At the ωB97X-D3(BJ) level, gaseous AlCl3(py) (name: trichloro(pyridine)aluminium) shows a q_Hirshfeld(Al) of 0.39 e, a Hirshfeld charge q(Cl) per atom of -0.24 e and a Hirshfeld charge on the pyridine ligand of 0.37 e.
According to RPBE//rev-vdW-DF2, the step in which adsorbed RhCl(CO)2 and adsorbed O react to give adsorbed RhCl(CO) and adsorbed CO2 on Rh(211) (remark: the saddle is only one stage's, and another may be higher; DFT didn't follow the whole path) has an activation energy relative to the separately adsorbed reactants of 1.25 eV.